Computed values

Ba₂SrIrO₆ [C2/m] by GGA-PBEsol (remark: doubtful: two programs disagree under PBEsol) -> mixing energy relative to Ba₃IrO₆ and Sr₃IrO₆ in the C2/m structure -56.90 meV per atom